Simulation summary

formula, case, theory, remark, equilibrium charge state for E_F = E_VBM of a-Si₃N₄ [e], stable charge state with the Fermi level at the conduction band minimum of a-Si₃N₄ [e]
a Si dangling bond (backed by three N) with added Cl near the interface of SiO2 on Si3N4, 6.8 Å into the amorphous Si3N4 from interface 1, HISS, one site in one model; shallow levels aren't counted; a lower structure may be missing; the passivant doesn't stay bonded at the defect; the defect moves or rebonds away from this site, 2, 0.00
N-vacancy defect near the interface of an amorphous Al₂O₃ film on amorphous Si₃N₄, "at a depth of 0.2 Å in amorphous Si₃N₄ from interface 2, with 2 Al and 2 Si nearest neighbors", hybrid DFT (HSE06), one site in one model; shallow levels aren't counted; the defect moves or rebonds away from this site; includes a wider rearrangement of the stack, 3, -1